SnGeTe2 [Cm] | DFT-PBEsol (remark: doubtful: the gap is so narrow that the bands may be inverted) | hole effective mass mh* harmonically averaged over directions 0.049 m_0
Na3BN2 [P2_1/c], (100) biaxial strain, ε = +1.6% | revTPSS | hole effective mass mh* harmonically averaged over directions 3.676 m_0
HfZr2SiO8 [I-4], 10 GPa | WC | hole effective mass mh* harmonically averaged over directions 2.005 m_0
TaSbO5 [Pmc21] | rSCAN | hole effective mass mh* harmonically averaged over directions 1.888 m_0
TiSiO4 [Cmmm] | revPBE | hole effective mass mh* harmonically averaged over directions 1.845 m_0
HfSn2SiO8 [Pmmm], (001) biaxial strain, ε = -2% | DFT-PBE | hole effective mass mh* harmonically averaged over directions 2.241 m_0
SrCaSn2O6 [Fm-3m], 5 GPa | DFT-PBEsol (remark: doubtful) | hole effective mass mh* harmonically averaged over directions 0.981 m_0
PbZrO3 [Amm2], -1% biaxial strain in the (001) plane | vdW-DF | hole effective mass mh* harmonically averaged over directions 0.635 m_0
SrTiO3 [P4mm] | PBE+SOC | hole effective mass mh* harmonically averaged over directions 1.106 m_0
In5Al2PAs6 [Imm2], -0.5% biaxial strain in the (001) plane | DFT-PBE | hole effective mass mh* harmonically averaged over directions 0.071 m_0
LuYAl2O6 [P4/mmm], 8 GPa | WC | hole effective mass mh* harmonically averaged over directions 0.721 m_0
Al2TeSe [R3m] | vdW-DF-C09 | hole effective mass mh* harmonically averaged over directions 0.313 m_0 | modulus of rigidity (Hill average) 14.73 GPa | Hill Young's modulus EH 37.72 GPa | elastic modulus C11 81.96 GPa | elastic modulus C12 23.15 GPa